Calculated properties

Within r2SCAN, Mg$_{2}$Cu$_{5}$Zn in No. 123 is found to have a reflectivity (450 nm) of 39 %, a reflectivity (550 nm) of 74 %, a reflectivity (633 nm) of 93 % and a reflectivity (650 nm) of 94 %.

ZrIrZn$_{11}$ in No. 12 was studied in r2SCAN, where its reflectivity (450 nm) equals 50 %, its reflectivity (550 nm) equals 53 %, its reflectivity (633 nm) equals 57 % and its reflectivity (650 nm) equals 57 %.

Mg$_{3}$PdGa in No. 6 was studied in r2SCAN, where its reflectivity (450 nm) equals 72 %, its reflectivity (550 nm) equals 73 %, its reflectivity (633 nm) equals 73 % and its reflectivity (650 nm) equals 72 %.

Ca$_{2}$Au$_{3}$In in No. 69 was studied in r2SCAN, where its reflectivity (450 nm) equals 62 %, its reflectivity (550 nm) equals 56 %, its reflectivity (633 nm) equals 53 % and its reflectivity (650 nm) equals 57 %.

Within r2SCAN, Ti2PdPt5 in Pbam is found to have a reflectivity (450 nm) of 67 %, a reflectivity (550 nm) of 62 %, a reflectivity (633 nm) of 63 % and a reflectivity (650 nm) of 63 %.

PrPtSn in No. 62 was studied in r2SCAN, where its reflectivity (450 nm) equals 41 %, its reflectivity (550 nm) equals 41 %, its reflectivity (633 nm) equals 47 % and its reflectivity (650 nm) equals 49 %.

Within r2SCAN, BaMgPtZn$_{2}$ in No. 44 is found to have a reflectivity (450 nm) of 51 %, a reflectivity (550 nm) of 62 %, a reflectivity (633 nm) of 70 % and a reflectivity (650 nm) of 71 %.

Rh$_{2}$ZnSi in No. 225 was studied in r2SCAN, where its reflectivity (450 nm) equals 50 %, its reflectivity (550 nm) equals 44 %, its reflectivity (633 nm) equals 44 % and its reflectivity (650 nm) equals 44 %.

Within r2SCAN, Nb$_{2}$RhSi$_{2}$ in No. 127 is found to have a reflectivity (450 nm) of 50 %, a reflectivity (550 nm) of 53 %, a reflectivity (633 nm) of 56 % and a reflectivity (650 nm) of 56 %.

Hf$_{2}$GeAs in No. 123 was studied in r2SCAN, where its reflectivity (450 nm) equals 45 %, its reflectivity (550 nm) equals 44 %, its reflectivity (633 nm) equals 42 % and its reflectivity (650 nm) equals 42 %.

Pt$_{2}$CuGe in No. 69 was studied in r2SCAN, where its reflectivity (450 nm) equals 53 %, its reflectivity (550 nm) equals 52 %, its reflectivity (633 nm) equals 54 % and its reflectivity (650 nm) equals 55 %.

Within r2SCAN, Pd$_{6}$Ag$_{5}$As in No. 71 is found to have a reflectivity (450 nm) of 51 %, a reflectivity (550 nm) of 58 %, a reflectivity (633 nm) of 62 % and a reflectivity (650 nm) of 63 %.